Computed values

compound	space group	case	method	mean phonon Γ/ω (HSE06, 300 K) [%]	HSE06 BTE fraction of phonon thermal conductivity arising from intermode tunneling at 300 K [%]
Sr2Al2TiGeO6(BO3)2	R-3	temperature: 300	Boltzmann equation in the hybrid HSE06	2.0	11.79